When the Be_Ga–Va_O center in β-Ga2O3 (charge +1, at a 4-fold site of Ga and a 3-fold site of O, Cs symmetry) is calculated with RPBE at r2SCAN's lattice, the mean Be–O distance (defect Be to 3 O neighbours) is 1.563 Å.